Computed values

With rev-vdW-DF2, we obtain for an ordered monolayer of the phosphonic acid C11H26NO3P (R-PO(OH)2 → RPO3H* + ½ H2, R = 11-aminoundecyl) on bare W(110) (3.54 molecules per nm², 1 per cell) (remark: this kind of calculation missed its lab check; such changes were mostly too negative) a coating-induced work function change of -2.66 eV. With optB88-vdW on rev-vdW-DF2 geometries, we obtain for an ordered monolayer of the phosphonic acid C6H7O3P (R-PO(OH)2 → RPO3* + H2, R = phenyl) on adsorbate-free Ni(111) surface (molecules packed at 4.81 per nm², 2 to a cell) (remark: this kind of calculation missed its lab check; such changes were mostly too negative; noisy by about 0.05 eV) a coating-induced work function change of -1.30 eV. Calculations on an ordered monolayer of the carboxylic acid C7HF5O2 (R-COOH → RCOO* + ½ H2, R = pentafluorophenyl) on adsorbate-free Au(111) surface (molecules packed at 3.92 per nm², 2 to a cell) with r2SCAN+rVV10 on rev-vdW-DF2 geometries (remark: this kind of calculation missed its lab check; such changes were mostly too negative; without the herringbone reconstruction) yield a coating-induced work function change of 0.97 eV. With rev-vdW-DF2, we obtain for an ordered monolayer of the thiol C6H6S (R-SH → RS* + ½ H2, R = phenyl) on adsorbate-free Rh(111) surface (molecules packed at 4.02 per nm², 2 to a cell) (remark: this kind of calculation missed its lab check; such changes were mostly too negative; a ring has leant over, and binds through its carbons) a coating-induced work function change of -1.89 eV.